Calculated properties

| Formula | Space group | Functional | ΔE$_{f}$ per S atom (RPA) [eV] |
|---|---|---|---|
| chalcopyrite CuBS$_{2}$ | - | derived from the RPA on formation and cohesion (on r2SCAN's orbitals) | -0.98 |
| sulvanite VCu$_{3}$S$_{4}$ | P-43m | derived from the RPA on formation and cohesion (on r2SCAN's orbitals) | -1.29 |